Calculated properties

Crystal; Symmetry; System; Functional; Remark; Result
D019 Co₃Mo; P6₃/mmc, #194; substitutional gold on the molybdenum site (Au(Mo)), substituted fraction x = 1/6; HSE; -; "density of states within about 0.4 eV of the Fermi level 0.451 states/eV per atom; spin polarisation near the Fermi level 4.29 %; net spin moment of the cell 35.68 μB; largest spin moment on one atom 2.156 μB"
Sc2CrH6; Fm-3m; (111) surface, 15.0 Å film; HISS; -; electron affinity 1.80 eV
H₂ILa; R-3m, #166; -; LDA; -; hole mass (harmonic mean over directions) 1.186 m_e
(100) Cl₂LiRb surface; P4/nmm, #129; 11.8 Å thick; WC; -; electron affinity 1.52 eV
Co₆FeGa₄Mn; I4/mmm, #139; -; GGA-PBEsol; -; net moment 0.79 μB/atom
Cd₂Hg₃Te₅; Imm2, #44; -; Stillinger-Weber (force field); without LO-TO splitting; top optical phonon 193 cm-1
Ag₃Cu₉Ti₄; Pm-3m, #221; -; GGA-PBEsol; doubtful: the cell and its end members may not have kept one structure; energy of mixing from TiCu3 and TiAg3 in the Fm-3m structure 10.13 meV/atom
FrLiO₄W; I-4, #82; neutral lithium vacancy (V(Li)), 28-site supercell; TASK; -; "net spin moment of the cell 1.001 μB; largest spin moment on one atom 0.088 μB"